1. MoCoGa [F-43m], (110) surface, 11.8 Å film: DFT-PBEsol surface energy σ 2.75 J/m^2
2. Sn2Si6C5Ge3 [Pm], neutral Si vacancy (site 6 of 6), 32-atom cell: DFT-PBEsol DOS near EF (about ±0.4 eV) 0.155 states/eV per atom